{"compound": "Au2N4TeSe", "space_group": "P1", "method": "DFT-LDA", "remark": "doubtful: it includes the strain energy of another functional's geometry", "energy relative to the composition-weighted average of AuN2Te and AuN2Se in their P-1 forms [meV per atom]": 2.526}